Simulation summary

Crystal  Symmetry  Method  Remark  Result
K3SbSe4  No. 161  r²SCAN+rVV10  -  net spin moment 0.0 μ_B/atom
Co2Rh4Be3Al2  I4/mmm  r2SCAN  -  ρ 8.10 g/cm3; cohesive energy 5.22 eV/atom; D(E_F) 0.306 per eV per atom
Pb2Au4O8(O2)  No. 12  r²SCAN+rVV10  -  ρ 8.08 g/cm3; cohesive energy 3.55 eV/atom
Ge2TeO6  No. 162  r2SCAN  -  K_0 203 GPa
CuMgO2  No. 5  r2SCAN  -  calculated smallest direct gap 0.96 eV
Mn7Se8  No. 12  r2SCAN  the magnetic order is undecided  net spin moment 0.2 μ_B/atom
K6Os3Nb3O12(BO3)4  No. 12  HSE06  -  calculated smallest direct gap 1.90 eV
Zn2AlPN4  No. 31  r²SCAN+rVV10  -  atomic volume 10 A^3/atom
Sr2ZnO2(SeO4)  No. 29  r2SCAN  -  atomic volume 15 A^3/atom
Hf2Mn2Fe2Si5  No. 72  r2SCAN  -  K_0 140 GPa
hexagonal MnScO3  -  r²SCAN+U  -  formation energy -3.0 eV/atom
FeCoAl2  P4/mmm  r2SCAN  -  formation energy -0.4 eV/atom